Computed values

The (10-10) surface of CaLa2Te3 (space group P-3m1) (7.8 Å film) was studied in LDA, where its workfunction equals 3.4 eV.
Within AM05, the (100) facet of orthorhombic Ca2Au2Cu (space group No. 71) (6.3 Å thick) is found to have a workfunction of 2.8 eV.
Experimentally, Nb3B2 (P4/mbm) has a work function of 3.37 eV (298 K). The (101) facet of tetragonal Nb3B2 (space group No. 127) (5.8 Å thick) was studied in HISS, where its workfunction equals 3.6 eV.
Within GGA-PBEsol, the (11-20) facet of trigonal AgCu2 (space group No. 164) (5.4 Å thick) is found to have a workfunction of 4.4 eV.
A (110)-oriented slab of GdCu (ca. 12 Å thick, outermost copper exchanged for magnesium) was studied in r²SCAN, where its workfunction equals 3.8 eV.
Within MS1, the (100) facet of tetragonal CdSn4Te5 (space group No. 87) (14.8 Å thick) is found to have a workfunction of 4.2 eV.
Within HSE12s, the (101) facet of tetragonal LaGa6 (space group No. 125) (11.8 Å thick) is found to have a workfunction of 4.2 eV.
The (010) facet of orthorhombic ruthenium monoboride (space group No. 71) (9.8 Å thick) was studied in vdW-DF3-opt2, where its workfunction equals 5.7 eV.